Compound	Case	Method	Remark	Result
α-quartz SiO2(0001) bearing 9.7 nm⁻² geminal silanols, OH-to-Cl exchanged at 6.3 nm⁻²	one impact of a neutral 50 eV Ar atom, incident along the normal, on a line that passes 1.52 Å from Cl 0.7 Å above the top and 1.33 Å from O 2.2 Å below the top, slab at 0 K, depths below the host's highest atom, negative above it	r²SCAN molecular dynamics	the total energy wasn't well conserved; one trajectory, not a mean	kinetic energy of the slab (at 27 fs) 5.87 eV; kinetic energy of the slab (at 31.9 fs) 7.28 eV; kinetic energy of the slab (at 41.8 fs) 12.15 eV; kinetic energy of the slab (at 49.9 fs) 18.10 eV; kinetic energy of the slab (at 104.9 fs) 18.81 eV; kinetic energy of the slab (at 278.9 fs) 14.51 eV
initially bare TiN(100), after adding 8.4 Cl per nm²	one impact of a neutral 50 eV Ar atom, incident along the normal, aimed at a point 0.1 Å from the highest atom, which is Cl, on a line that passes 0.10 Å from Cl 2.2 Å above the top and 0.10 Å from Ti at the top, slab at 0 K, depths below the host's highest atom, negative above it	r²SCAN molecular dynamics	one trajectory, not a mean	kinetic energy of the slab (at 228.6 fs) 11.88 eV; kinetic energy of the slab (at 565.4 fs) 9.25 eV
bare Si0.5Ge0.5(100), with buckled dimers (p(2×2))	one impact of a neutral 50 eV Ar atom, incident at 55° from the normal, on a line that passes 0.66 Å from Si 3.0 Å below the top and 1.91 Å from Si 1.8 Å below the top, slab at 0 K, depths below the host's highest atom, negative above it	r²SCAN molecular dynamics	one trajectory, not a mean	kinetic energy of the slab (at 0.8 fs) 0.00 eV; kinetic energy of the slab (at 5 fs) 0.00 eV; kinetic energy of the slab (at 9.2 fs) 0.00 eV; kinetic energy of the slab (at 13.4 fs) 0.00 eV; kinetic energy of the slab (at 17.6 fs) 0.00 eV; kinetic energy of the slab (at 21.8 fs) 0.01 eV
monolayer of WS2	one impact of a neutral 25 eV Ar atom, incident along the normal, on a line that passes 0.49 Å from S at the top and 1.42 Å from W 1.6 Å below the top, slab at 0 K, depths below the host's highest atom, negative above it	r²SCAN molecular dynamics	one trajectory, not a mean	kinetic energy of the slab (at 51.5 fs) 9.47 eV; kinetic energy of the slab (at 70.4 fs) 11.73 eV; kinetic energy of the slab (at 85.4 fs) 8.02 eV; kinetic energy of the slab (at 99 fs) 4.58 eV; kinetic energy of the slab (at 112.3 fs) 4.02 eV; kinetic energy of the slab (at 152.8 fs) 8.21 eV
clean (110)-oriented molybdenum surface	one impact of a neutral 25 eV H atom, incident along the normal, on a line that passes 0.87 Å from Mo at the top and 0.84 Å from Mo 2.1 Å below the top, slab at 0 K, depths below the host's highest atom, negative above it	r²SCAN molecular dynamics	one trajectory, not a mean; leaves out the loss to the electrons, which may be larger	kinetic energy of the slab (at 5.6 fs) 0.15 eV; kinetic energy of the slab (at 6.5 fs) 0.16 eV; kinetic energy of the slab (at 17.6 fs) 0.70 eV; kinetic energy of the slab (at 30.5 fs) 1.64 eV; kinetic energy of the slab (at 43.9 fs) 1.71 eV; kinetic energy of the slab (at 56 fs) 1.22 eV
Si(100)-(2×1):F with one F per dimer Si atom	one impact of a neutral 25 eV Xe atom, incident along the normal, aimed at a point 0.1 Å from the highest Si atom, on a line that passes 0.59 Å from F 1.5 Å above the top and 0.10 Å from Si at the top, slab at 0 K, depths below the host's highest atom, negative above it	r²SCAN molecular dynamics	one trajectory, not a mean	kinetic energy of the slab (at 1.3 fs) 0.00 eV; kinetic energy of the slab (at 11.6 fs) 0.00 eV; kinetic energy of the slab (at 22.4 fs) 0.05 eV; kinetic energy of the slab (at 33.6 fs) 1.46 eV; kinetic energy of the slab (at 36.1 fs) 2.43 eV; kinetic energy of the slab (at 46.2 fs) 8.03 eV
monolayer hexagonal BN (h-BN), freestanding	one impact of a neutral 25 eV H atom, incident along the normal, on a line that passes 0.71 Å from B at the top and 0.73 Å from N at the top, slab at 0 K, depths below the host's highest atom, negative above it	r²SCAN molecular dynamics	one trajectory, not a mean	kinetic energy of the slab (at 0.1 fs) 0.00 eV; kinetic energy of the slab (at 1 fs) 0.00 eV; kinetic energy of the slab (at 2 fs) 0.00 eV; kinetic energy of the slab (at 2.9 fs) 0.01 eV; kinetic energy of the slab (at 3.8 fs) 0.18 eV; kinetic energy of the slab (at 3.9 fs) 0.32 eV
initially bare monoclinic HfO2(-111), after adding 5.3 HF per nm²	one impact of a neutral 25 eV Ar atom, incident along the normal, on a line that passes 1.68 Å from H 0.8 Å below the top and 1.51 Å from O 1.7 Å below the top, slab at 0 K, depths below the host's highest atom, negative above it	r²SCAN molecular dynamics	the total energy wasn't well conserved; one trajectory, not a mean	kinetic energy of the slab (at 134.7 fs) 4.87 eV; kinetic energy of the slab (at 296.7 fs) 4.96 eV
clean (110)-oriented tungsten surface	one impact of a neutral 25 eV Xe atom, incident along the normal, aimed at a point 0.1 Å from the highest W atom, on a line that passes 0.10 Å from W at the top and 1.48 Å from W 2.1 Å below the top, slab at 0 K, depths below the host's highest atom, negative above it	r²SCAN molecular dynamics	one trajectory, not a mean	kinetic energy of the slab (at 1.3 fs) 0.00 eV; kinetic energy of the slab (at 11.6 fs) 0.00 eV; kinetic energy of the slab (at 22.3 fs) 0.00 eV; kinetic energy of the slab (at 33 fs) 0.00 eV; kinetic energy of the slab (at 44.1 fs) 0.12 eV; kinetic energy of the slab (at 54.9 fs) 6.37 eV
structurally rearranged amorphous Si3N4 surface bearing NH2 and NH groups	one impact of a neutral 35 eV Ar atom, incident along the normal, on a line that passes 1.12 Å from N 4.2 Å below the top and 0.41 Å from Si 5.2 Å below the top, slab at 0 K, depths below the host's highest atom, negative above it	r²SCAN molecular dynamics	one trajectory, not a mean; a learned potential made the glass	kinetic energy of the slab (at 1 fs) 0.00 eV; kinetic energy of the slab (at 6 fs) 0.00 eV; kinetic energy of the slab (at 11 fs) 0.01 eV; kinetic energy of the slab (at 16 fs) 0.04 eV; kinetic energy of the slab (at 21.1 fs) 0.09 eV; kinetic energy of the slab (at 26.2 fs) 0.13 eV